Simulation summary

crystal	symmetry	method	remark	maximum zone-center phonon frequency (no LO-TO splitting) [1/cm]
Cu2ZrBi2	P-3m1	SOGGA11	doubtful: it relaxed to a cell whose proportions differ from the given one's by over 8%; without LO-TO splitting	196